First-principles data

decomposition of surface-bound CF$_4$ to surface-bound CF$_3$ and fluorine adatom on Pt(111)
functional: RPBE//rev-vdW-DF2
remark: the program warned about an electronic state
E$_{TS}$ − E$_{IS}$, with the adsorbed reactant as initial state: 2.87 eV
transition-state energy relative to the gas-phase reactant: 2.96 eV